Formula & Space group & experiment & Method & Calculated band gap Eg [eV] \\
\hline
MgMo2O7 & P21/c & - & HSE06 & 5.31 \\
AlCaF6Li & P-31c & band gap = 12.65 eV (Li2ZrF6 type) & HSE06 & 10.22 \\